Simulation summary

Q: What does HSE06 hybrid DFT give for ScB$_{2}$CO$_{6}$ (No. 2)?
A: The theoretical band gap is 4.73 eV.